Computed values

PdCu3Zn4 [I4/mmm] | r²SCAN | color coordinate L*: 91 | a*: -1 | CIE 1976 b* coordinate: 36 | colour coordinate C* (CIELAB): 36